Simulation summary

At the r2SCAN level, monoclinic MgTi2O10P2 in P21/c, monoclinic shows an average second-order on-site IFC of Mg atoms of 175 N/m, an average second-order on-site IFC of Ti atoms of 446 N/m, an average second-order on-site IFC of P atoms of 1002 N/m and an average second-order on-site IFC of O atoms of 337 N/m.
At the r2SCAN level, monoclinic aluminum titanium oxide (Al4TiO8) in C2/m, monoclinic (at 300 K) shows a median group velocity v_g of the heat carriers in the most thermally resistive direction of 3.1 km/s and a median phonon scattering time for heat-carrying modes in the direction of poorest heat conduction of 8.7 ps.